Crystal & Symmetry & Case & Method & Remark & Result \\
\hline
Fe4PdNi5 & Pmmm, orthorhombic & - & DFT-HSE06 & doubtful: it includes the strain energy of another functional's geometry & formation enthalpy -0.16 eV atom⁻¹ \\
KSrCaBiO5 & Imm2, orthorhombic & - & DFT-PBEsol & - & V/N 16.1 A^3/atom \\
tritin tetroxide (Sn3O4) & P21/c, monoclinic & two-dimensional (2D) nanosheet, 1L & rev-vdW-DF2 & - & ionization potential 5.51 eV \\
AlVNb2O8 & Cm & - & DFT-PBEsol & - & computed electronic band gap 0.00 eV \\
ZrPtNi3Pd & R3m, rhombohedral & - & DFT-PBEsol & - & electronic DOS in a window of about ±0.4 eV centered on the Fermi energy 1.076 states/eV per atom; modulus of rigidity (Hill average) 96.59 GPa; VRH Young's modulus 252.7 GPa; highest zone-center phonon frequency of the computed cell 376.7 1/cm; Poisson's ratio from the Hill-averaged bulk and shear moduli 0.308; vL (polycrystal) 5.437 km s⁻¹ \\
Zr6FeZn & C2/m, monoclinic & neutral Zn-on-Zr antisite (ZnZr) (13-fold site), simulation box of 32 atoms & DFT-r2SCAN & - & electronic DOS in a window of about ±0.4 eV centered on the Fermi energy 1.007 states/eV per atom; spin polarization P close to the Fermi level -6.53 %; net spin magnetisation per cell 4.43 μB; highest spin moment of any atom 2.316 μB \\
Nb2Si & I4/mcm, tetragonal & - & DFT (LDA) & doubtful: it includes the strain energy of another functional's geometry & formation enthalpy -0.60 eV atom⁻¹ \\
In7P2As2Sb3 & I-4m2, tetragonal & neutral As vacancy defect (VAs), 28-atom host supercell, chemical potentials taken from the elemental phases & TM & doubtful: it includes the strain energy of another functional's geometry & formation energy 1.91 eV \\